r²SCAN+rVV10 predicts that perovskite (SrZrO3)_8 containing 2 substitutional Sn at Zr positions (single quasirandom supercell with P21/m symmetry at zero stress) (remark: not checked against measurements) has a calculated E_gap of 4.32 eV.